At the PBE0@PBE level, HfSn2GeO8 (space group Pmmm, No. 47) (+1.6% isotropic strain within the (100) plane) shows a calculated min. direct gap of 3.600 eV.
According to PBE, ScAl3O6 (space group R3, No. 146) has a calculated min. direct gap of 5.317 eV.
According to HSE06@PBE, KNaGeF6 (space group F-43m, No. 216) has a calculated min. direct gap of 8.034 eV.
According to PBE, NaBiO2 (space group R-3m, No. 166) (+1.5% isotropic strain within the (10-10) plane) has a calculated min. direct gap of 1.579 eV.
At the HSE06@PBE level, TaNbO5 (space group P2/m, No. 10) (under uniaxial strain of -2.25% in the [010] direction) shows a calculated min. direct gap of 4.694 eV.
According to r²SCAN, trigonal Mg3Sb2 has a calculated min. direct gap of 1.778 eV.
According to PBE+D4, AgInSeS (space group I212121, No. 24) (-1% isotropic strain within the (010) plane) (remark: doubtful: the gap is so narrow that the bands may be crossed or inverted) has a calculated min. direct gap of 0.102 eV.
At the WC level, cubic BaTiO3 (space group Pm-3m, No. 221) (-2% isotropic strain within the (001) plane) shows a calculated min. direct gap of 1.859 eV. In experiments on unstrained BaTiO3 (Pm-3m), the band gap is 3.41 eV (thermal gap from high-temperature equilibrium conductivity (above 600 C), conductivity minimum vs PO2).
According to GW (G₀W₀@PBE), cubic perovskite CsCaF3 (space group Pm-3m) has a calculated min. direct gap of 10.40 eV.
According to GW (G₀W₀@PBE), InGaO3 (space group R3c, No. 161) has a calculated min. direct gap of 3.212 eV. As measured, InGaO3 (β-Ga2O3 type, C2/m) has a band gap of 3.3 eV (approximate).
According to B3PW91, Cd3HgSe2Te2 (space group Pmm2, No. 25) (-3% (001) biaxial strain, out-of-plane dimension fixed) has a calculated min. direct gap of 1.412 eV.
At the LDA+SOC level, Mo2S3Te (space group P3m1) shows a calculated min. direct gap of 0.776 eV.
At the PBE0@PBE level, InF3 (space group R-3c, No. 167) (under an applied pressure of 12 GPa) shows a calculated min. direct gap of 7.370 eV. As measured, InF3 (R-3c) at ambient pressure has a band gap of 8.2 eV.
According to PBEsol, Zn3InAlO6 (space group R3m, No. 160) has a calculated min. direct gap of 0.293 eV.
According to HSE06, SnO (space group Pmn21, No. 31) has a calculated min. direct gap of 2.827 eV. When SnO (P4/nmm) is measured, the smallest direct gap is 2.5 eV.
At the LDA level, an isolated sheet of CdPb3O4 (under an in-plane biaxial strain of +0.8%) shows a calculated min. direct gap of 1.778 eV.